When the O<sub>i</sub><sup>0</sup> defect in Hg<sub>2</sub>Zn<sub>2</sub>OF<sub>6</sub> (Fd-3m, cubic) (44-atom simulation cell, with respect to the elemental phases) is calculated with PBEsol, the E<sub>f</sub> is 0.71 eV.